Calculated properties

## bare TiN(100) slab, H2 adsorbed on a full inhibitor layer of ethanol (bound by EtOH → C2H5O* + ½ H2; 6.7 per nm²), 1.78 nm² supercell
r²SCAN+rVV10 results
shortest distance from the molecule's H to the surface's Ti: 2.12 Å
net Bader charge of the adsorbed molecule: -0.01 e

## interstitial hydrogen near the interface between amorphous Al2O3 and the underlying amorphous InGaZn4O7, depth of 3.9 Å in amorphous InGaZn4O7 from interface 2, 1 O neighbor(s) in charge state +1, 1 In and 1 Zn neighbor(s) in charge state -1
HSE06 results
remark: one site in one model; its depth differs with its charge
net spin moment (charge state +1): 0.00 μB
length of the H atom's shortest bond, to O (charge state +1): 0.963 Å
intrinsic atomic orbital (IAO) charge of the H atom (charge state +1): 0.38 e